First-principles data

## cubic BP
r2SCAN+D3 results
compression modulus: 173 GPa
observed: bulk modulus 173 GPa